Simulation summary

Task: estimate the r2SCAN with half a core hole result for an O atom (neighbours Zn at 1.84 Å (which has 4 O), Zn at 1.87 Å (4 O), In at 2.11 Å (5 O)) in amorphous InGaZnO4 of low density (5.53 g/cm³) (defect-free, quenched sample 3, 1 eV broadening, energy scale calibrated to ZnO's measured peak) (remark: such values missed their lab check; a learned potential made the glass).
Answer: peak energy of the O K-edge absorption (5th of 5 peaks) 547.2 eV

Task: estimate the LAK with a full core hole on r2SCAN geometries result for an O atom (neighbours Ga at 1.92 Å (which has 5 O), Ga at 1.96 Å (3 O), Ga at 2.03 Å (5 O), Ga at 2.10 Å (5 O); 3.53 Å from the defect) at an O vacancy (charge 0; the missing O was bonded to 3 Ga; nearest metals Ga at 1.2 Å, Ga at 1.9 Å, Ga at 2.5 Å, Ga at 3.3 Å and Ga at 3.4 Å) in a-Ga2O3 (1 eV broadening, energy scale calibrated to ZnO's measured peak) (remark: such values missed their lab check; a learned potential made the glass; includes a lasting rearrangement of the glass).
Answer: peak energy of the O K-edge absorption (5th of 6 peaks) 545.3 eV and peak energy of the O K-edge absorption (6th of 6 peaks) 547.1 eV